DFT results

Formula; Symmetry; Case; Theory; Remark; Result
Mg3Cu3As4; P-43m; -; DFT (PBE); -; DOS near EF (about ±0.4 eV) 0.464 states/eV per atom
trigonal Au₃Mg₂; P3̄m1; neutral Au on the Mg site (Au_Mg), periodic cell with 30 atoms; r2SCAN meta-GGA; -; DOS near EF (about ±0.4 eV) 0.301 states/eV per atom
tetragonal Si₃CGe₂; I4̄m2; substitutional P on the C site (P_C), 1-in-5 replacement; DFT (PBE); -; DOS near EF (about ±0.4 eV) 0.149 states/eV per atom
RbAg4In6; P-6m2; Hg substituting for Ag (9-fold site), 25% Hg; DFT (PBEsol); -; DOS near EF (about ±0.4 eV) 0.349 states/eV per atom
trigonal CoNi₂Si₆; P3̄m1; substitutional Fe on the Ni site (Fe_Ni), 12.5% Fe-doped; DFT (PBEsol); -; DOS near EF (about ±0.4 eV) 0.187 states/eV per atom
cubic MnTe₂; Pa3̄; substitutional Bi on the Te site (Bi_Te), 6.25% Bi-doped; revPBE; -; "DOS near EF (about ±0.4 eV) 0.658 states/eV per atom; spin polarisation of the electronic states near the Fermi level -12.57 %; total magnetic moment per cell 26.51 μB; largest on-site spin moment 3.557 μB"
Ag3Sb; Pmm2; Cd substituting for Ag (site 3 of 3), 16.7% Cd; PBE+D3(BJ); -; DOS near EF (about ±0.4 eV) 0.341 states/eV per atom
triclinic SiSn; P1; substitutional Al on the Si site (Al_Si) (site 4 of 4), 1-in-16 replacement; r2SCAN meta-GGA; -; DOS near EF (about ±0.4 eV) 0.111 states/eV per atom
rhombohedral GeSb₂SeTe₃; R3m; -; r2SCAN meta-GGA; -; DOS near EF (about ±0.4 eV) 0.324 states/eV per atom
orthorhombic Mo₃ReS₈; Pmm2; -; GFN1-xTB (tight binding); doubtful: it relaxed to a cell whose proportions differ from the given one's by over 8%; "DOS near EF (about ±0.4 eV) 0.228 states/eV per atom; arithmetic mean of the Voigt and Reuss shear moduli 19.41 GPa; VRH-averaged elastic modulus E 51.75 GPa; ν_VRH 0.333"
lautite (CuAsS); -; substitutional P on the As site (P_As), 12.5% P-doped; r2SCAN meta-GGA; -; DOS near EF (about ±0.4 eV) 0.071 states/eV per atom
cubic Au₂Bi; Fd3̄m; substitutional Sb on the Bi site (Sb_Bi), 1-in-8 replacement; DFT (PBEsol); doubtful; DOS near EF (about ±0.4 eV) 0.222 states/eV per atom
orthorhombic Lu₂LaIn₅Ga₄; Pmm2; neutral In-site vacancy (V_In) (site 2 of 5), periodic cell with 24 atoms; revPBE; -; DOS near EF (about ±0.4 eV) 0.434 states/eV per atom
GeSi3C3Sn; P3m1; -; DFT (PBEsol); -; DOS near EF (about ±0.4 eV) 0.170 states/eV per atom
monoclinic Y₂Al₂GeSi; C2/m; substitutional As on the Ge site (As_Ge), 25% As-doped; DFT-LDA; -; DOS near EF (about ±0.4 eV) 0.304 states/eV per atom
ZrCuSi2; P4/nmm; neutral B interstitial, under -1% of biaxial strain in the (001) plane (on the ordered crystal's own axes), 32-atom cell; DFT (PBE); -; DOS near EF (about ±0.4 eV) 0.248 states/eV per atom
rhombohedral Hf₂Ti₃CN₄; R3m; substitutional S on the N site (S_N) (site 1 of 4), 6.25% S-doped; DFT (PBE); doubtful: the k-mesh, or the interpolation on it, may be too coarse; DOS near EF (about ±0.4 eV) 0.328 states/eV per atom
hexagonal ReB2; P63/mmc; Mo substituting for Re, 12.5% Mo; DFT (PBEsol); -; DOS near EF (about ±0.4 eV) 0.231 states/eV per atom
tetragonal MoGeSi; I4mm; substitutional Nb on the Mo site (Nb_Mo), 1-in-9 replacement; DFT (PBEsol); -; DOS near EF (about ±0.4 eV) 0.220 states/eV per atom
hexagonal TiMoN₂; P6̄m2; neutral Ti on the Mo site (Ti_Mo), periodic cell with 36 atoms; r2SCAN+rVV10; -; DOS near EF (about ±0.4 eV) 0.321 states/eV per atom
NbRu2Al; Fm-3m; Ta substituting for Nb, 1 in 8; DFT (PBEsol); -; DOS near EF (about ±0.4 eV) 0.120 states/eV per atom
tetragonal Zr₄Ti₄N₅; P4̄m2; -; DFT-LDA; -; DOS near EF (about ±0.4 eV) 0.600 states/eV per atom
cubic Li₃Pb; Fm3̄m; -; DFT (PBEsol); -; DOS near EF (about ±0.4 eV) 0.308 states/eV per atom
LaRuSi; P4/nmm; Al substituting for Si, 1 in 8; r2SCAN+rVV10; -; DOS near EF (about ±0.4 eV) 0.682 states/eV per atom
orthorhombic ZrTiSi₂; Pmn2₁; substitutional Hf on the Zr site (Hf_Zr), 25% Hf-doped; r2SCAN meta-GGA; -; DOS near EF (about ±0.4 eV) 0.333 states/eV per atom
monoclinic Ba₂Pd₇Hg₃O₁₄; C2/m; -; PW91; -; DOS near EF (about ±0.4 eV) 0.178 states/eV per atom
rhombohedral GaBSb₂; R3m; neutral Ga-site vacancy (V_Ga), periodic cell with 28 atoms; DFT-LDA; -; DOS near EF (about ±0.4 eV) 0.190 states/eV per atom
trigonal CSi₃; P3m1; neutral Si-site vacancy (V_Si) (next to 3 C), periodic cell with 36 atoms; DFT (PBEsol); -; DOS near EF (about ±0.4 eV) 0.186 states/eV per atom
hexagonal MoVS₄; P6̄m2; -; DFT (PBE); -; "DOS near EF (about ±0.4 eV) 0.262 states/eV per atom; spin polarisation of the electronic states near the Fermi level -22.97 %; largest on-site spin moment 0.858 μB"
monoclinic Nb₂MoWS₄Se₄; Pm; -; rev-vdW-DF2; -; "DOS near EF (about ±0.4 eV) 0.511 states/eV per atom; E_mix (ref. NbWS₂Se₂ and NbMoS₂Se₂, both Pm) 4.601 meV/atom"
hexagonal ZrOsP; P6̄2m; substitutional Ta on the Zr site (Ta_Zr), 16.7% Ta-doped; LAK; -; DOS near EF (about ±0.4 eV) 0.385 states/eV per atom
trigonal YHfZr₂; P3m1; neutral Hf self-interstitial (Hfᵢ), periodic cell with 48 atoms; DFT (PBE); -; DOS near EF (about ±0.4 eV) 1.117 states/eV per atom